Computed values

CuSr2O2Cl (#166), N_{O} center, 1 in 8 by r2SCAN => computed widest DOS gap near the Fermi level EF 2.264 eV, computed HOMO-LUMO gap 0.000 eV